{"compound": "Pd1 Rb2 Se2", "space_group": "Immm, orthorhombic", "system": "Cs incorporated on the Rb sublattice, 1 in 16", "method": "AM05", "remark": "doubtful: it includes the strain energy of another functional's geometry", "energy of substitution [eV]": -0.08}
{"compound": "(110) Hf1 Mg1 Pt1 Zn1 surface", "space_group": "F-43m, cubic", "system": "9.1 Å film", "method": "r2SCAN", "E_surf [J m-2]": 1.54}
{"compound": "SrAuP", "space_group": "I41md", "system": "(100) surface, 8.5 Å film", "method": "SG4", "remark": "doubtful: it includes the strain energy of another functional's geometry", "E_surf [J m-2]": 0.92}
{"compound": "L12 TiAl3", "space_group": "Pm-3m", "system": "(111) surface, 11.4 Å film", "method": "BLYP", "remark": "doubtful: it includes the strain energy of another functional's geometry", "E_surf [J m-2]": 0.38}
{"compound": "ordered Mg1.75Cd0.25Rh", "space_group": "C2/m, monoclinic", "system": "close pair", "method": "r2SCAN", "shortest Cd···Cd pair distance d_min [Å]": 3.099}
{"compound": "(110) Bi1 Ni1 Sn6 surface", "space_group": "C2/m, monoclinic", "system": "10.3 Å film", "method": "r2SCAN+rVV10", "vacuum work function [eV]": 4.30}
{"compound": "C1 Cu1 N2", "space_group": "Cmcm, orthorhombic", "method": "LDA", "remark": "doubtful: it includes the strain energy of another functional's geometry", "E_f [eV/atom]": 0.23}
{"compound": "Al12 Mn1", "space_group": "Im-3, cubic", "method": "SCAN+rVV10", "DOS near EF (about ±0.4 eV) [states/eV per atom]": 0.267}
{"compound": "(10-11) Ge6 Hf1 Ni6 surface", "space_group": "P6/mmm, hexagonal", "system": "11.4 Å film", "method": "BEEF-vdW", "remark": "doubtful: it includes the strain energy of another functional's geometry", "E_surf [J m-2]": 1.19}
{"compound": "Np1 Si3", "space_group": "P4/mmm, tetragonal", "system": "neutral Si-site vacancy (site 1 of 2), 32-atom cell", "method": "LDA", "DOS near EF (about ±0.4 eV) [states/eV per atom]": 1.295, "total spin moment ms of the cell [Bohr magnetons]": 0.000, "largest atomic spin magnetic moment [Bohr magnetons]": 2.275}
{"compound": "(010) Cu1 In1 Se3 Sr1 surface", "space_group": "P21/m, monoclinic", "system": "10.1 Å film", "method": "HSE06", "computed smallest direct gap [eV]": 2.045}
{"compound": "Fe2 Ni1 Pd2 Pt5", "space_group": "P1, triclinic", "method": "PBEsol", "total magnetic moment per atom [Bohr magnetons per atom]": 0.90}
{"compound": "In1 Pd3", "space_group": "Pm-3m, cubic", "system": "Cr incorporated on the In sublattice, 1 in 8", "method": "HSE03", "remark": "doubtful", "total spin moment ms of the cell [Bohr magnetons]": 3.133}
{"compound": "Mo1 Re1 S8 W2", "space_group": "Imm2, orthorhombic", "system": "neutral Mo antisite on the W site, 24-atom cell", "method": "rev-vdW-DF2", "DOS near EF (about ±0.4 eV) [states/eV per atom]": 0.253}
{"compound": "alpha-GeTe", "space_group": "R3m", "system": "Be substituting for Ge, 1 in 16", "method": "MACE-MPA-0 (machine-learned potential)", "energy of substitution [eV]": 0.30}
{"compound": "C3 Ge3 Sn2", "space_group": "Fmm2, orthorhombic", "method": "r2SCAN", "average volume per atom [A^3/atom]": 16.4}